| Compound | Symmetry | Functional | Cell volume per atom [Å³ per atom] |
|---|---|---|---|
| CHf4N5Zr2 | C2/m, No. 12 | PBEsol | 11.7 |
| C3Ti3V | Cmcm, No. 63 | PBEsol | 10.9 |
| C2SSc4Se | P-6m2, No. 187 | MACE-MPA-0 (machine-learned potential) | 15.9 |
| S4Se2Sn2V | C2/m, No. 12 | rev-vdW-DF2 | 22.3 |
| AlGa4PSb4 | R3m, No. 160 | r2SCAN | 27.2 |
| AlAu2Ti | P4/mmm, No. 123 | PET-OMat-S (machine-learned potential) | 16.8 |
| CoRhSnZn | F-43m, No. 216 | PBEsol | 13.9 |
| AsBa2GeN | P2_1/m, No. 11 | r2SCAN | 27.0 |
| CoPd2 | I4/mmm | r2SCAN | 13.8 |
| AlBi2GaO16V4 | P1, No. 1 | PET-MAD-S 1.6+D3(BJ) (machine-learned potential) | 11.3 |
| lead diselenide (PbSe2) | I4/mcm, No. 140 | PBEsol | 26.2 |
| Au2GaZr | Fm-3m, No. 225 | SevenNet-0 (machine-learned potential) | 18.7 |